Calculations on magnesium cobalt oxide (MgCo2O3) (Cmc21) with HSE06 yield a largest atomic moment of 2.48 μB, a magnetisation of 0.00 T and a lead of parallel spins over the best other order of -40 meV per magnetic atom. With r2SCAN+U, we obtain for Lu4FeSbO10 (Pm) a largest atomic moment of 3.83 μB and a lead of parallel spins over the best other order of -116 meV per magnetic atom. With r2SCAN+U, we obtain for copper vanadium fluoride (CuVF4) (P1) (remark: the magnetic order is undecided) a largest atomic moment of 1.54 μB, a magnetisation of 0.26 T, a size of the spin polarisation at Fermi level of 75 % and a lead of parallel spins over the best other order of -4 meV per magnetic atom. With r2SCAN, we obtain for Ti2MnFeRuCu (P4/nmm) (remark: the magnetic order is undecided) a largest atomic moment of 3.71 μB, a magnetisation of 0.00 T, a size of the spin polarisation at Fermi level of 0.00 % and a lead of parallel spins over the best other order of -140 meV per magnetic atom. Calculations on manganese ruthenium selenide (MnRu2Se5) (Cmc21) with r2SCAN+rVV10 yield a largest atomic moment of 3.92 μB, a magnetisation of 0.00 T and a lead of parallel spins over the best other order of -126 meV per magnetic atom. Calculations on scandium rhodium boride (Sc3RhB2) (Pmmm) with r2SCAN (remark: the magnetic order is undecided) yield a largest atomic moment of 0.68 μB, a magnetisation of 0.05 T and a size of the spin polarisation at Fermi level of 15 %. Calculations on indium molybdenum fluoride (InMo3F12) (R-3m) with r2SCAN yield a largest atomic moment of 1.71 μB, a magnetisation of 0.00 T and a lead of parallel spins over the best other order of -24 meV per magnetic atom. With r2SCAN, we obtain for vanadium chromium silicide (V2Cr3Si) (P-1) a largest atomic moment of 2.43 μB, a magnetisation of 0.00 T and a size of the spin polarisation at Fermi level of 0.00 %.